CuIn in I4/m, no. 87, (100) surface plane, 4.7 Å slab; PBEsol; γ$_{surf}$: 0.92 J/m2
Ti$_{2}$TaSb in P4/mmm, no. 123, (110) surface plane, 4.9 Å slab; PBEsol; γ$_{surf}$: 1.60 J/m2
Ni$_{3}$CuAl$_{2}$ in Cmmm, no. 65, (100) surface plane, 6.9 Å slab; EAM (force field); γ$_{surf}$: 1.43 J/m2
VRh in Cmmm, no. 65, (100) surface plane, 8.6 Å slab; HISS (remark: doubtful: it includes the strain energy of another functional's geometry); γ$_{surf}$: 3.36 J/m2
Cd$_{2}$OTe in I$\bar{4}$2d, no. 122, (110) surface plane, 4.1 Å slab; HSE06 (remark: doubtful: it includes the strain energy of another functional's geometry); γ$_{surf}$: 0.20 J/m2
Pd$_{4}$CuSn in C2/m, no. 12, (010) surface plane, 17.2 Å slab; AM05 (remark: doubtful: it includes the strain energy of another functional's geometry); γ$_{surf}$: 1.72 J/m2
Bi$_{3}$GaO$_{6}$ in P2$_{1}$/c, no. 14, (001) surface plane, 4.1 Å slab; HSE06 (remark: doubtful: it includes the strain energy of another functional's geometry); γ$_{surf}$: 0.65 J/m2
Cd$_{3}$SSe$_{2}$ in P6$_{3}$mc, no. 186, (10$\bar{1}$0) surface plane, 11.0 Å slab; HSEsol (remark: doubtful: it includes the strain energy of another functional's geometry); γ$_{surf}$: 0.34 J/m2